- KCrS2 (space group P-3m1), (10-10) surface, 6.2 Å film: GGA-PBEsol work function 3.92 eV
- RbAgGaF6 (space group C2), (100) surface, 5.7 Å film: LDA work function 7.38 eV
- Ti2InN, slab model of the (11-20) surface, ~9 Å thick, indexed on the ordered crystal's axes: MS1 work function 3.60 eV
- SrTiSn3 (space group P63/mmc), (11-20) surface, 10.4 Å film: r2SCAN+SOC work function 4.14 eV
- Pd2AuCu3 (space group P4/mmm), (110) surface, 6.4 Å film: HSE12s work function 4.92 eV
- (11-20) Sc4Zn3Al surface (space group R-3m, #166), film thickness 9.4 Å: GGA-PBEsol work function 3.87 eV
- (11-20) Mg2YPd4Al surface (space group R-3m, #166), film thickness 6.8 Å: r2SCAN+D3(BJ) work function 3.86 eV
- (10-10) Pd6SiSb2 surface (space group P-62m, #189), film thickness 18.1 Å: HSE06 work function 4.75 eV
- La2Zn6Ge3 (space group P-62m), (10-10) surface, 6.6 Å film: GGA-PBEsol work function 3.31 eV
- (110) MgLa3Al2 surface (space group P4/mmm, #123), film thickness 10.6 Å: mBEEF work function 2.90 eV
- Sc3Ru2NiSn3 (space group P-62m), (10-10) surface, 19.2 Å film: HSE06 work function 4.00 eV
- (001) CoAl surface (space group P213, #198), film thickness 4.5 Å: LDA work function 4.30 eV
- Sc4HfN5 (space group Immm), (010) surface, 4.5 Å film: r²SCAN work function 2.17 eV
- (110) ZrCoNiZn surface (space group F-43m, #216), film thickness 4.2 Å: HSE06 work function 3.66 eV
- Y2ScRh3, slab model of the (010) surface, ~14 Å slab cut parallel to {110} of the cubic parent structure, with Pt occupying the outermost Rh sites: optB88-vdW work function 3.58 eV
- Rh5Zn (space group P4/mmm), (101) surface, 10.5 Å film: GGA-PBEsol work function 4.73 eV
- Nb3MoRu2, slab model of the (010) surface, ~13 Å slab cut parallel to {110} of the cubic parent structure, with Rh occupying the outermost Ru sites: r²SCAN work function 4.42 eV
- (110) SrSb2 surface (space group P21/m, #11), film thickness 9.5 Å: optB88-vdW work function 4.25 eV
- (110) Sn5Te6 surface (space group C2/m, #12), film thickness 12.4 Å: r²SCAN work function 4.72 eV
- SrLa4Pt4, slab model of the (100) surface, thickness t ≈ 10 Å (ordered-cell indices), Y substitution at the outermost La sites: r²SCAN work function 3.11 eV
- (110) TiTaWRu surface (space group P4mm, #99), film thickness 13.3 Å: HSE06 work function 4.60 eV
- (0001) ScTi3In3 surface (space group P63/m, #176), film thickness 9.4 Å: GGA-PBEsol work function 4.19 eV
- YbPb3, slab model of the (111) surface, approximately 8 Å thick, with Sn on the outermost Pb sites: HISS work function 3.79 eV
- NaPoSe2 (space group I41/amd), (101) surface, 10.7 Å film: r2SCAN+SOC (remark: doubtful) work function 4.07 eV